* MnFeCo6 (I4/mmm): BEEF-vdW (remark: doubtful: it includes the strain energy of another functional's geometry) ΔE vs. Cmmm order -2.198 meV per atom
* Ta4Hf4TeSe3 (I4mm, no. 107): r2SCAN+rVV10+SOC E_form -0.78 eV atom⁻¹
* C3H12InN (R3m): rVV10 (remark: doubtful) directional harmonic mean hole mass ⟨1/mh*⟩⁻¹ 2.453 m0
* zincblende NbN, at 1.5 gigapascals: WC density of states within about 0.2 eV of the Fermi energy 0.695 states/eV per atom, avg. Fermi velocity vF 3.811 10⁵ m/s